| crystal | symmetry | method | colour CIELAB (L*) | colour CIELAB (a*) | colour CIELAB (b*) | colour CIELAB (C*) |
|---|---|---|---|---|---|---|
| Zr12ZnIn3 | P4/mmm | DFT-r2SCAN | 80 | 0.00 | 4 | 4 |